crystal & space group & functional & net magnetization [μB per atom] \\
\hline
NaCo4Se4 & Cmmm & r²SCAN & 0.00 \\